Simulation summary

Crystal, Symmetry, Method, Remark, Formation energy [eV/atom]
SrAs2Se3S, P1, TM, -, -0.69
FeGeNi, P6_3/mmc, N12, not the ground state; doubtful: it includes the strain energy of another functional's geometry, -0.33
Ga2LiSc2, P4/mbm, PET-OMAD-S (machine-learned potential), -, -0.47
Ag2S6TeV3, P-62m, SevenNet-0 (machine-learned potential), -, -0.67
Mg2Pd8Zn, P4/mmm, PET-OMat-S (machine-learned potential), -, -0.39
Ru6V5Zn, Cmmm, PET-MAD-S 1.6 (machine-learned potential), -, -0.35
AuCu3Ir2Ni10, Pmmm, DFT-r2SCAN, doubtful: it includes the strain energy of another functional's geometry, 0.08
Bi2Ca5O2, P4/mmm, DFT-r2SCAN, -, -2.01
PTeY2, R-3m, DFT-HSE06, -, -1.81
MgYIr4, F-43m, vdW-DF2, -, -0.65
LaFeAl2O6, R3, MS-B86bl, not the ground state; doubtful: it includes the strain energy of another functional's geometry, -2.56
CoNi2Si4V2, P3m1, DFT-PBEsol, -, -0.26